First-principles data

Crystal & System & Theory & Remark & Shortest Cl–Ti bond length, q = +1 [Å] & Shortest Cl–Ti bond length, q = -1 [Å] \\
\hline
tetragonal BaTiO$_3$ & Cl at an interstitial site & DFT-HSE06 & the perfect host is probably unstable at 0 K; the guest may have taken a host atom's site & 2.37 & 2.42 \\